First-principles data

r2SCAN gives a (001)-oriented surface of VAu8 (I4/mmm, no. 139) (4.0 Å slab) (remark: not the ground state; doubtful) a DOS within ~0.2 eV of E_F of 0.292 states/eV per atom and a spin polarisation near the Fermi level of -24.88 %.